DFT results

Sc4Ir3Zn in I4/mmm, No. 139 by RPBE => Ead of H using RPBE -0.79 eV, Ead of S using RPBE -2.17 eV, ΔE_H* − ΔE_S* (RPBE) 1.39 eV
Ti2Ta2Ni2C in I-4m2 by r2SCAN => average volume per atom 13.5 Å³ per atom